Simulation summary

With PBEsol+DMFT at 600 K with a fixed double counting, paramagnetic, we obtain for KNi2TeSe in I4mm (double counting: fixed, kelvin: 600) a PM-state E$_{gap}$ (DMFT) of 0.0 eV, a DFT+DMFT mass enhancement factor of 1.9, an electronic specific heat coefficient γ per formula unit from dynamical mean-field theory of 27.1 mJ/(mol K²), a largest persistent on-site moment along one axis in the paramagnetic DMFT solution of 0.3 μ_B and a highest DMFT-calculated instantaneous local moment along the quantization axis of 1.04 μ_B.